[r²SCAN] non-crystalline Ga-Zn oxide of metal composition Ga:Zn = 1:2, Zn atom (bonded to 4 O; to 5 O without the defect; 4.00 Å from the defect) at an O vacancy (charge 0; the missing O was bonded to 4 Zn; nearest metals Zn at 1.5 Å, Zn at 1.6 Å, Zn at 1.9 Å, Zn at 2.2 Å and Zn at 3.1 Å) (remark: such values missed their lab check; a learned potential made the glass): ⁶⁷Zn quadrupolar coupling constant C_Q = 38.6 MHz, asymmetry ηQ of the quadrupole coupling tensor = 0.56
[HSE06 on r2SCAN geometries] non-crystalline In-Zn oxide of metal composition In:Zn = 1:3, Zn atom (bonded to 4 O at 1.99 to 2.10 Å), pristine structure from quench run 5 (remark: such values missed their lab check; a learned potential made the glass; the sign means little, as η is near 1): ⁶⁷Zn quadrupolar coupling constant C_Q = -16.4 MHz
[HSE06 on r2SCAN geometries] non-crystalline In–Ga–Zn oxide with [In]:[Ga]:[Zn] = 1:1:2, Zn atom (bonded to 4 O at 1.94 to 1.97 Å), pristine structure from quench run 7 (remark: such values missed their lab check; a learned potential made the glass; the sign means little, as η is near 1): ⁶⁷Zn quadrupolar coupling constant C_Q = 16.2 MHz
[r²SCAN] non-crystalline Ga-Zn oxide of metal composition Ga:Zn = 1:5, Zn atom (bonded to 4 O; 3.71 Å from the defect) at an O vacancy (charge 0; the missing O was bonded to 2 Ga and 1 Zn; nearest metals Ga at 1.3 Å, Ga at 1.5 Å, Zn at 2.6 Å, Zn at 3.1 Å and Zn at 3.1 Å) (remark: such values missed their lab check; a learned potential made the glass): ⁶⁷Zn quadrupolar coupling constant C_Q = 22.7 MHz, asymmetry ηQ of the quadrupole coupling tensor = 0.86
[LAK on r2SCAN geometries] non-crystalline In-Zn oxide of metal composition In:Zn = 2:1, Zn atom (bonded to 5 O; to 4 O without the defect; 3.49 Å from the defect) at an O vacancy (charge 0; the missing O was bonded to 3 In; nearest metals In at 1.3 Å, In at 1.7 Å, In at 3.4 Å, Zn at 3.5 Å and In at 3.5 Å) (remark: such values missed their lab check; a learned potential made the glass; the structure isn't a minimum in HSE06; it may ionize in a larger cell; includes a lasting rearrangement of the glass): ⁶⁷Zn quadrupolar coupling constant C_Q = -20.8 MHz
[HSE06 on r2SCAN geometries] non-crystalline In-Zn oxide of metal composition In:Zn = 1:2, Zn atom (bonded to 5 O; to 4 O without the defect; 2.14 Å from the defect) at an O vacancy (charge +2; the missing O was bonded to 2 In and 2 Zn; nearest metals Zn at 2.1 Å, Zn at 2.3 Å, In at 2.4 Å, In at 2.4 Å and Zn at 2.8 Å) (remark: such values missed their lab check; a learned potential made the glass; includes a lasting rearrangement of the glass): ⁶⁷Zn quadrupolar coupling constant C_Q = 21.0 MHz
[r²SCAN] non-crystalline Ga-Zn oxide of metal composition Ga:Zn = 2:1, Zn atom (bonded to 4 O; 2.34 Å from the defect) at interstitial H (charge -1; as a hydroxyl; nearest metals Zn at 2.3 Å, Ga at 2.4 Å, Ga at 2.5 Å, Ga at 2.7 Å and Ga at 2.8 Å) (remark: such values missed their lab check; a learned potential made the glass; metals trap two of the electrons; includes a lasting rearrangement of the glass): ⁶⁷Zn quadrupolar coupling constant C_Q = -16.4 MHz, asymmetry ηQ of the quadrupole coupling tensor = 0.36
[r²SCAN] amorphous In-Ga-Zn oxide (In:Ga:Zn = 1:3:6), Zn atom (bonded to 4 O; to 5 O without the defect; 2.08 Å from the defect) at an O vacancy (charge 0; the missing O was bonded to 1 In, 1 Ga and 2 Zn; nearest metals In at 1.6 Å, Ga at 1.9 Å, Zn at 2.1 Å, Zn at 2.1 Å and Zn at 3.5 Å) (remark: such values missed their lab check; a learned potential made the glass): ⁶⁷Zn quadrupolar coupling constant C_Q = -17.8 MHz, asymmetry ηQ of the quadrupole coupling tensor = 0.87